A surface Si atom (bonded to 3 O, and to C of the adsorbate; 1.4 Å below the adsorbate-free surface's top heavy atom) beside reacted GaEt3 (split into C4H10Ga (on O) and C2H5 (on Si)) on amorphous SiO2 after drying, with 1.4 free OH/nm² and exposed, strained Si centers (adsorbate coverage of 0.69 per nm²) was studied in r2SCAN+rVV10 (remark: one small patch, and a learned potential made the glass; the surface is metastable, as it has a lower form; other products may be lower), where its length of the shortest silicon–oxygen bond equals 1.63 Å, its d_max(Si–O) equals 1.65 Å and its Si–C bond length to the adsorbate equals 1.85 Å.